* Cd<sub>4</sub>Hg<sub>3</sub>Te<sub>7</sub> (R3m), point defect Mn<sub>Cd</sub> (site 3 of 4), sublattice concentration 1/12: HSE06 calculated widest band gap in the vicinity of the Fermi level 0.615 eV, calculated ε(lowest unoccupied) − ε(highest occupied) 0.615 eV, total spin moment per cell 5 μB, max. atomic spin moment m<sub>s</sub> 4.642 μB
* Ga<sub>2</sub>GeSe(110) slab (I-42d), d<sub>slab</sub> = 8.1 Å: HSE06 surface formation energy 0.57 J/m²